r2SCAN+rVV10//rev-vdW-DF2 predicts that adsorbed SiF$_2$ on Mo(110) (remark: the same calculation in rev-vdW-DF2 missed its lab check on binding energies) has a harmonic Gibbs free energy of adsorption at 10 Pa and 200 °C of -1.63 eV, a harmonic Gibbs free energy of adsorption at 10 Pa and 300 °C of -1.38 eV and a harmonic Gibbs free energy of adsorption at 10 Pa and 400 °C of -1.14 eV.